Task: estimate the r2SCAN meta-GGA result for Zr3SnC2 [#194].
Answer: average Bader charge of Zr 1.75 e, average Bader charge of Sn -0.99 e and average Bader charge of C -2.13 e

Task: estimate the r2SCAN+U result for SrBi3Fe3TiO12 [#146].
Answer: average Bader charge of Sr 1.63 e, average Bader charge of Bi 1.95 e, average Bader charge of Fe 1.91 e, average Bader charge of Ti 2.34 e and average Bader charge of O -1.29 e

Task: estimate the r2SCAN meta-GGA result for CsNaThO3 [#11].
Answer: average Bader charge of Cs 0.81 e, average Bader charge of Na 0.85 e, average Bader charge of Th 2.64 e and average Bader charge of O -1.43 e

Q: What does r2SCAN+U give for MgCr3Am4O12 [#2]?
A: The average Bader charge of Mg is 1.75 e, the average Bader charge of Cr is 1.87 e, the average Bader charge of Am is 2.13 e and the average Bader charge of O is -1.32 e.

Task: estimate the r2SCAN meta-GGA result for Sm3Ir2Si2 [#63].
Answer: average Bader charge of Sm 1.44 e, average Bader charge of Ir -2.01 e and average Bader charge of Si -0.16 e

Task: estimate the r2SCAN+rVV10 result for Ba2Bi2O2S3 [#12].
Answer: average Bader charge of Ba 1.54 e, average Bader charge of Bi 1.49 e, average Bader charge of O -1.30 e and average Bader charge of S -1.15 e

Q: What does r2SCAN meta-GGA give for MnPd3In [C2/c]?
A: The average Bader charge of Mn is 0.88 e, the average Bader charge of Pd is -0.51 e and the average Bader charge of In is 0.64 e.

Q: What does r2SCAN meta-GGA give for Ti8CrBi2 [#71]?
A: The average Bader charge of Ti is 0.60 e, the average Bader charge of Cr is -1.53 e and the average Bader charge of Bi is -1.65 e.

Q: What does r2SCAN meta-GGA give for FeRuIr2 [#123]?
A: The average Bader charge of Fe is 0.70 e, the average Bader charge of Ru is 0.29 e and the average Bader charge of Ir is -0.50 e.

Q: What does r2SCAN meta-GGA give for Tm4Ir7Ge6 [#229]?
A: The average Bader charge of Tm is 1.75 e, the average Bader charge of Ir is -0.99 e and the average Bader charge of Ge is -0.01 e.

Q: What does r2SCAN meta-GGA give for Sc3AlO [Cmcm]?
A: The average Bader charge of Sc is 1.23 e, the average Bader charge of Al is -2.12 e and the average Bader charge of O is -1.56 e.

Q: What does r2SCAN+rVV10 give for C7H13N3O3 [#4]?
A: The average Bader charge of C is 0.76 e, the average Bader charge of H is 0.19 e, the average Bader charge of O is -1.27 e and the average Bader charge of N is -1.34 e.